crystal & symmetry & case & theory & result \\
\hline
AgAsClNi & R3m & biaxially strained by +1.5% in the (0001) plane & PBEsol & near-Fermi-level density of states (DOS, window half-width ≈ 0.2 eV) 0.685 states/eV per atom; Fermi-surface average of vF 2.719 10⁵ m/s; energy relative to the unstrained structure 1.979 meV atom⁻¹; ⟨σ∥⟩ (tension positive) 1.276 GPa \\
CrS2 & P-3m1 & - & LDA & near-Fermi-level density of states (DOS, window half-width ≈ 0.2 eV) 0.758 states/eV per atom; Fermi-surface average of vF 2.351 10⁵ m/s; spin polarization around the Fermi energy 86.83 %; maximum atom-resolved spin moment 2.263 μ_B \\
MgAg2 & Cmcm & at 12 GPa & PW91 & near-Fermi-level density of states (DOS, window half-width ≈ 0.2 eV) 0.296 states/eV per atom \\
TiGe2TaO6 & Fm-3m & at 4 GPa & optB86b-vdW & near-Fermi-level density of states (DOS, window half-width ≈ 0.2 eV) 0.431 states/eV per atom \\
RbTl2Bi & Fm-3m & - & PBE & near-Fermi-level density of states (DOS, window half-width ≈ 0.2 eV) 0.183 states/eV per atom; Fermi-surface average of vF 5.672 10⁵ m/s \\
GePdSiV & Pm & with the lattice vectors of PdNiGeSi & PBE & near-Fermi-level density of states (DOS, window half-width ≈ 0.2 eV) 0.591 states/eV per atom \\
AlCo2Ni & C2/m & - & PBE & near-Fermi-level density of states (DOS, window half-width ≈ 0.2 eV) 1.239 states/eV per atom; Fermi-surface average of vF 2.210 10⁵ m/s; spin polarization around the Fermi energy -62.76 %; maximum atom-resolved spin moment 1.382 μ_B \\
NbPSe & Immm & +3% [010] uniaxial strain & WC & near-Fermi-level density of states (DOS, window half-width ≈ 0.2 eV) 0.531 states/eV per atom \\